free-standing (011) slab of monoclinic (P21/c) HfO<sub>2</sub> with 8 cation layers, adsorbate density 2 H<sub>2</sub>O/37 Å² on each face by r²SCAN+rVV10 (remark: the same calculation in HSE06 missed its lab check; sensitive to the arrangement of H; the k-mesh can miss a band edge) → ionisation energy I from bulk E<sub>v</sub> (mean of top and bottom faces) 6.78 eV
free-standing (011) slab of monoclinic (P21/c) ZrO<sub>2</sub> with 8 cation layers, clean slab by HSE06 on r²SCAN+rVV10 geometries (remark: this method missed its lab check; the k-mesh can miss a band edge) → ionisation energy I from bulk E<sub>v</sub> (mean of top and bottom faces) 6.94 eV
T-phase (P42/nmc) Hf<sub>0.5</sub>Zr<sub>0.5</sub>O<sub>2</sub> (001) film with 6 layers of metal ions and vacuum on both sides, indexed on a 3.6 × 3.6 × 5.2 Å cell, Hf and Zr in alternate planes, at +3% biaxial strain, bare, held to its symmetry by r²SCAN+rVV10 (remark: the same calculation in HSE06 missed its lab check; keeps its phase only while its symmetry is held; the k-mesh can miss a band edge) → ionisation energy I from bulk E<sub>v</sub> (mean of top and bottom faces) 7.78 eV